DFT results

L10 FePd in P4/mmm / r²SCAN / r.m.s. amplitude of thermal vibration of Fe along the c-axis at T = 298 K: 0.068 Å / root-mean-square displacement of iron perpendicular to the c axis at 298 K: 0.084 Å / r.m.s. amplitude of thermal vibration of Pd along the c-axis at T = 298 K: 0.082 Å / root-mean-square displacement of palladium perpendicular to the c axis at 298 K: 0.065 Å
Ruddlesden-Popper Ba$_{2}$O$_{4}$Zr in I4/mmm, No. 139, 300 K / r²SCAN / median phonon mean free path for heat conduction: 13 nm / median group velocity of heat-carrying phonons: 2.9 km/s / median τ of heat-carrying phonons: 4.1 ps
tilasite (AsCaFMgO$_{4}$) / r²SCAN / mean Ca on-site force constant: 115 N/m / mean Mg on-site force constant: 195 N/m / mean As on-site force constant: 815 N/m / mean O on-site force constant: 262 N/m / mean F on-site force constant: 149 N/m
S$_{5}$Ta in P2$_{1}$/m, No. 11, holes / r2SCAN with spin–orbit coupling (remark: The undoped crystal's own electrons and holes change the coefficient by 10 μV/K or more up to 10²¹ per cm³ at 300 K, up to 10²¹ at 600 K and up to 10²¹ at 900 K, and the second set's often at heavier doping and lower temperature too. Those values, of which some even have their sign reversed, hang on the overlap, and on giving electrons and holes the same relaxation time. r2SCAN can close a real gap. HSE06 gives these bands no gap) / thermopower at 900 K for a doping level of 1e+18 cm⁻³: -15 uV/K / thermopower at 900 K for a doping level of 1e+19 cm⁻³: -15 uV/K / thermopower at 900 K for a doping level of 1e+20 cm⁻³: -16 uV/K / thermopower at 900 K for a doping level of 1e+21 cm⁻³: -20 uV/K
tricalcium dinitride in R$\bar{3}$c, No. 167, electrons / HSE06 with spin–orbit coupling / thermopower at 900 K for a doping level of 1e+18 cm⁻³: -481 uV/K / thermopower at 900 K for a doping level of 1e+19 cm⁻³: -286 uV/K / thermopower at 900 K for a doping level of 1e+20 cm⁻³: -118 uV/K
As$_{2}$Co$_{2}$O$_{8}$Sr in R$\bar{3}$, No. 148, 300 K / r2SCAN+U / frequency below which phonons contribute 50% of κ$_{L}$ in 100 nm grains: 142 1/cm / frequency below which phonons contribute 90% of κ$_{L}$ in 100 nm grains: 381 1/cm
CdS$_{5}$Zn$_{4}$ in P3m1, No. 156 / r²SCAN / n (E ⊥ c): 2.315 / refractive index n$_{c}$ (E ∥ c): 2.359
Eu2GeSe4 in P21 / PBEsol+U / maximum thickness-shear electromechanical coupling coefficient k²: 2.3 % / highest e$_{31}$,f under substrate clamping: 0.22 C/m² / max. energy harvesting FoM: 0.36 GPa
cristobalite-like GeSe2 in I-42d / r2SCAN+rVV10 / % change in a per 1% change in cell volume: 0.66 / axial strain ε$_{c}$ (%) at a volume strain of 1%: -0.32
Ba7Fe(BO3)6 in R-3, at 300 K / r2SCAN+U (remark: metallic, and in good metals electrons carry most of the heat; the lattice part leaves out scattering by electrons, so may be too high) / a-axis κ$_{ph}$ within one 100 nm crystallite: 0.89 W/(m K) / phonon thermal conductivity in the b direction inside one 100 nm grain: 0.89 W/(m K) / lattice thermal conductivity along the c axis within a single 100 nm grain: 0.93 W/(m K)
beta-GaS in P63/mmc / r2SCAN+rVV10 / one-dimensional r.m.s. amplitude of vibration of gallium atoms at 298 K: 0.104 Å / one-dimensional r.m.s. amplitude of vibration of sulfur atoms at 298 K: 0.103 Å
MnO$_{4}$Ti in P2$_{1}$/c, No. 14 / r2SCAN+U / lattice vibrational free energy at 50 K: 76 meV/atom / lattice vibrational free energy at 100 K: 76 meV/atom / lattice vibrational free energy at 200 K: 70 meV/atom / lattice vibrational free energy at 298 K: 58 meV/atom / lattice vibrational free energy at 600 K: -12 meV/atom / lattice vibrational free energy at 1000 K: -160 meV/atom